First-principles data

ZnMg3O4 [I4/mmm]; r²SCAN+rVV10; net moment 0.0 μB per atom
RuZr5N3 [P4/mmm]; r2SCAN; net moment 0.0 μB per atom
Cu2GeI4 [R-3m]; r²SCAN+rVV10; net moment 0.0 μB per atom
GdAs23Te12Se24 [Cm]; r²SCAN+D3 (remark: the magnetic order is undecided); net moment 0.1 μB per atom
ZnCo2Pa [P63/mmc]; r2SCAN; net moment 0.0 μB per atom
La5W2O12 [C2/m]; r²SCAN+U+rVV10 (remark: the magnetic order is undecided); net moment 0.1 μB per atom
Nb4AsSe [Pmma]; r²SCAN+rVV10; net moment 0.0 μB per atom
UCu16Gd7O32 [P2]; r²SCAN+U (remark: the magnetic order is undecided); net moment 0.6 μB per atom
TaInO4 [P4/m]; r2SCAN; net moment 0.0 μB per atom
Ca3CsO [P4mm]; r2SCAN; net moment 0.0 μB per atom
Ti10O19 [C2/m]; r2SCAN; net moment 0.0 μB per atom
MgHf2N3 [Immm]; r2SCAN; net moment 0.0 μB per atom
Fe3PtB2 [P-1]; r2SCAN; net moment 1.2 μB per atom
Rb2K4Mg3Si3Te6Se6 [Cmm2]; r²SCAN+rVV10; net moment 0.0 μB per atom
C53O [R3m]; HSE06; net moment 0.0 μB per atom
Ti28Au12Si2C21 [P1]; r2SCAN; net moment 0.0 μB per atom